[optB88-vdW] Ni2TiSn (Fm-3m): magnetization M = 0.0 Bohr magnetons per atom
[BEEF-vdW] spinel cadmium iron oxide (remark: in its own antiferromagnetic order): magnetization M = 0.0 Bohr magnetons per atom
[PBE+D3] orthorhombic dysprosium ferrite (remark: in its own antiferromagnetic order; 4f moments left out): magnetization M = 0.0 Bohr magnetons per atom
[GGA-PBE] CsCl-type cobalt monoaluminide: magnetization M = 0.0 Bohr magnetons per atom